Computed values

In4Li5 (space group P-3m1, No. 164), +2.4% axial strain in the [11-20] direction | DFT (r2SCAN) | volume: 19.5 Å³/atom
dithallium carbonate (Tl2CO3) (space group P63/mcm, No. 193) | DFT (PBE) | hole mass (harmonic mean over directions): 0.389 m_e
Li5MgP (space group P4/mmm, No. 123) | PET-OMat-S (machine-learned potential) | bulk modulus: 23 GPa
GeSi3C4 (space group P3m1, No. 156) | GFN1-xTB (tight binding) | volume: 11.5 Å³/atom